Computed values

compound & symmetry & functional & result & lab value \\
\hline
Li$_{2}$AgAs & No. 216 & r²SCAN+rVV10 & density 5.33 g/cm³; energy above competing phases 40 meV/atom; cohesive energy 2.88 eV/atom & - \\
ZrO$_{2}$ & No. 137 & DFT (PBE) & shear modulus 47 GPa; Young's modulus 129 GPa & Young's modulus 210 GPa (tetragonal, ceramic, approximate value, Y2O3-stabilised); ZrO2 (monoclinic, P21/c): shear modulus 97 GPa (polycrystal, extrapolated to zero porosity) \\